Calculated properties

crystal, system, functional, remark, ¹⁷⁷Hf isotropic hyperfine parameter a_iso [MHz], ¹⁷⁷Hf anisotropic hyperfine parameter b (A∥ = a + 2b) [MHz]
m-HfO₂, "carbon-vacancy pair (C_O–V_O), charge -1, spin 1/2, on the O site with 4 Hf at a mean 2.20 Å and the O site with 3 Hf at a mean 2.08 Å, about C1 symmetry, nucleus: Hf with 5 O at 2.09 to 2.20 Å and 1 C at 2.11 Å, 4.1 Å from the atom with the most spin", PBEsol on HSE06 geometries, "hardly checked against measurements for such a metal; the orbital term is left out, and may be large; the isotropic part lacks core polarization", 36.8, 4.73